{"formula": "cubic Ba2AgBi intermetallic", "sg": "Fm-3m", "xc": "r2SCAN+rVV10", "average QTAIM atomic volume of Ba [Å3]": 29.6, "average QTAIM atomic volume of Ag [Å3]": 36.6, "average QTAIM atomic volume of Bi [Å3]": 49.4}